Computed values

| crystal | system | functional | remark | result |
|---|---|---|---|---|
| SiCl4 on Si(111) whose top Si atoms each carry one CH3 | coverage 0.87 per nm², intact | RPA@PBEsol//r2SCAN+rVV10 | not checked against measurements | adsorption energy, defined as E(adsorbate/surface) − E(surface) − E(free adsorbate) -0.24 eV |
| gaseous Al(NH3) | name: amminealuminium | ωB97M-V//ωB97X-D3(BJ) | not checked against measurements | E(neutral) − E(anion) at the optimised anion geometry (weakly bound fragments) 0.47 eV |
| HF-adsorbed a-HfO2 (7.5 HF/nm², initially bare surface) | removal of one surface atom as HfF4(g), 1.20 nm² cell | r2SCAN+rVV10 | not checked against measurements; a rebuilt layer, which a real surface needn't reach; an upper bound; one patch of a glass that a learned potential made | E_rem, lowest value among the sites found, any ligands sourced from the surface 3.99 eV |
| P42/mnm SnO2 containing 5.7×10²⁰ Bi atoms/cm³ in place of 2.08% of the Sn atoms | periodic array of neutral dopants, at the undoped r2SCAN lattice, no spin-orbit coupling | LAK on r2SCAN geometries | not checked against measurements | total magnetic moment per dopant 1 μB; atom-resolved magnetic moment M(Bi) 0.29 μB; magnetic moment on the atoms neighboring Bi 0.61 μB |
| clean Ni(111) | ordered monolayer of the thiol C2H6S (R-SH → RS* + ½ H2, R = ethyl), 5.5 molecules per nm², 2 per cell | BEEF-vdW on rev-vdW-DF2 geometries | this kind of calculation missed its lab check; such changes were mostly too negative | overlayer-induced change in work function ΔW -1.51 eV |
| clean Ru(0001) | reaction [C4H7O]* + Hf(MeCp)2Me(OMe) → Me* + [C4H7O]Hf(MeCp)2(OMe)* (Hf(MeCp)2Me(OMe) = methoxo(methyl)bis(methylcyclopentadienyl)hafnium) at a full inhibitor layer of butanal (bound by butanal → C4H7O* + ½ H2; 3.8 per nm²), 1.57 nm² cell, gas at 10 Pa | transition-state theory on optB88-vdW//r2SCAN+rVV10 | not checked against measurements; an unconfirmed saddle; with estimated vibrations | Arrhenius parameter Ea for the rate constant from the adsorbed state at 250 °C 1.36 eV; log10 k_fwd (k_fwd in s⁻¹, adsorbed reactant) at 250 °C -2.7; log10 of the site-normalised forward rate (s⁻¹) at 250 °C, reverse step neglected -8.6 |
| a Si dangling bond (backed by three Si) near the interface of Si2N2O on Si(001) | 1.0 Å into the Si from interface 2, total charge +1, reaction: Si-H → bare Si + H in a nearby bond | r2SCAN + harmonic transition-state theory | one path at one site in one model; the products have a lower arrangement; only H's modes are counted; no tunnelling; the same calculation in HSE06 missed its lab check | KIE (kH/kD) of the reverse reaction at 125 °C 1.8; KIE (kH/kD) of the reverse reaction at 400 °C 1.6 |
| Ga on In's site in free-standing monolayer InSe | - | r2SCAN+rVV10 | - | equilibrium charge state at midgap 0.00 e |
| oxidative addition reaction Pt(CH2CHCH2)2 + HI → PtH(CH2CHCH2)2I in the gas phase | - | CCSD(T)//ωB97X-D3(BJ) | the same calculation in ωB97M-V missed its lab check on transition metals' reaction enthalpies; a species has a lower, rearranged form | reaction enthalpy ΔHr (298 K) -36.9 kJ/mol |
| gaseous Mo(dmae)2 | name: bis(2-dimethylaminoethoxo)molybdenum | ωB97M-V without VV10//ωB97X-D3(BJ) | not checked against measurements; a ground state's spin is unsure | static isotropic electronic polarizability α_iso 24.2 Å3 |
| elementary step CH3NCH2O* + * → CH3NCHO* + H* on Cu(111) | - | harmonic transition-state theory on RPBE//rev-vdW-DF2 | - | decadic logarithm of the forward rate coefficient in s⁻¹ at 200 °C 7.8; decadic logarithm of the forward rate coefficient in s⁻¹ at 300 °C 8.9; decadic logarithm of the forward rate coefficient in s⁻¹ at 400 °C 9.7; log10(k_rev/s⁻¹) at 300 °C, per site at unit coverages -1.7 |
| reduced-density amorphous InGaZnO4 (ρ = 4.75 g cm⁻³) | O atom (bonded to 1 In and 2 Ga at 1.85 to 2.10 Å), defect-free, quenched sample 1 | r²SCAN | such values missed their lab check; a learned potential made the glass | electric quadrupole coupling constant C_Q of the O-17 nucleus 6.05 MHz; EFG tensor asymmetry 0.33 |